Computed values

With DFT-r2SCAN, we obtain for CaNiSi [P2_1/c] a B_0 of 60 GPa.